Calculated properties

formula & space group & case & theory & result \\
\hline
rhombohedral ScAgTe$_{2}$ & R$\bar{3}$m & temperature: 600, bands: hse06, carriers: electrons, doping: 19 & AMSET without the carriers' screening of phonons (r2SCAN's bands fitted to HSE06's, with spin-orbit coupling) & μ$_{e}$ (AMSET, 600 K) 9 cm²/(V s); second-best-axis μ$_{n}$ at 600 K computed with AMSET 9 cm²/(V s); ratio of POP to total scattering rate for electrons in the pristine crystal at T = 600 K 93 %; electron POP scattering rate at 600 K (undoped crystal) 213.5 per ps; μ$_{e}$ (n = 10¹⁹ cm⁻³, 600 K, AMSET) 9 cm²/(V s); electrical conductivity σ calculated with AMSET for 10¹⁹ cm⁻³ electron doping at 600 K 15 S/cm \\
beta-InSe & - & - & AMSET in r2SCAN with spin-orbit coupling & μ$_{e}$ (AMSET, 600 K) 214 cm²/(V s); n-type Seebeck coefficient S (10¹⁹ cm⁻³, 600 K, AMSET) -153 μV K⁻¹ \\